[PBEsol] ordered Sc0.5In0.5N (space group P4/mmm): theoretical min. direct gap = 0.875 eV
[optB86b-vdW] InSe (space group R3m): theoretical min. direct gap = 0.241 eV; vs experiment: smallest direct gap = 1.35 eV (rhombohedral)